First-principles data

Within r²SCAN, the (101) surface of TaNb4Ge3 [I4/mcm] is found to have a WF of 4.07 eV.
The (010) facet of CoPd2Te2 [Ibam] (spin-restricted) was studied in r2SCAN+rVV10, where its WF equals 4.57 eV.
Within r²SCAN, the (10-1) facet of Sc6AsSe5 [C2/m] is found to have a WF of 3.08 eV.
The (10-11) facet of rhombohedral Y2Fe17 [R-3m] was studied in r²SCAN, where its WF equals 3.79 eV.
Within r²SCAN, the (130) surface of Ti4AlC2 [Cmcm] is found to have a WF of 4.09 eV.
The (021) facet of Fe2NiB [Pnma] was studied in r²SCAN, where its WF equals 4.65 eV.
Within r2SCAN+rVV10, the (001) facet of KBa2O [Cmme] is found to have a WF of 2.57 eV.
Within r²SCAN, the (310) facet of Mn2FeAl3 [C2/m] is found to have a WF of 4.61 eV.
Within r²SCAN, the (11-20) facet of Li3ScIn4 [R-3m] is found to have a WF of 3.86 eV.
Within r²SCAN, the (10-1) facet of Sc4ZrO [C2/c] is found to have a WF of 3.19 eV.
Within r²SCAN, the (201) facet of Hf2Cr2C3 [C2/m] is found to have a WF of 3.98 eV.
The (001) facet of orthorhombic Ni3Sn2 (spin-restricted) was studied in r²SCAN, where its WF equals 4.70 eV.